Simulation summary

rhombohedral Ga3Al2NP4 (R3m), S substitutional on P (site 3 of 4), doped with 25% sulfur by r2SCAN → lattice constant a 3.744 Å, unit cell dimension c 46.02 Å, mean dopant-site bond length (CN = 4) 2.436 Å, volume change per atom 0.882 %